At the r²SCAN level, CuSb₃(PO₄)₆ (#146) shows a constant-volume specific heat capacity at 298 K of 0.540 kJ/(kg K).